According to DFT-LDA, As2O2BrI (P4mm) has a theoretical energy gap of 0.27 eV. According to HSEsol, monoclinic indium digermanate (+2.4% axial strain along [001] at fixed cross-section) has a theoretical energy gap of 3.50 eV. Measurements on unstrained In2Ge2O7 (C2/m) find a band gap of 4.43 eV. At the HSE03 level, a two-dimensional structure of ZrSSe shows a theoretical energy gap of 1.15 eV. At the GGA-PBEsol level, monoclinic Sn$_{2}$Si$_{4}$CGe$_{5}$ (Cm) shows a theoretical energy gap of 0.00 eV.